Calculated properties

KSb(BO3)2 in R-3; DFT-r2SCAN; density: 3.68 g/cm^3; energy relative to competing phases: -9 meV/atom; cohesive energy (E_coh): 5.50 eV atom⁻¹
Hf3Ta2O11 in P-1; DFT-r2SCAN; ΔEf: -3.31 eV atom⁻¹